compound  case  theory  remark  solute segregation energy, referenced to a substitutional site in bulk CoSi (negative values favour segregation) [eV]
Co substituting for Si at the coincidence interface of B20 CoSi(001) with TiN(001)  Si-site antisite (3.3 Å from the interface plane, one per 0.77 nm²), 4:9 commensurate cells, misorientation 0°, TiN strains -2.4% and -2.4%  r2SCAN  not checked against measurements; an idealized interface, with no sites tried inside the TiN; the host has moments that may be an artifact; the interface was relaxed in a higher electronic state  -0.60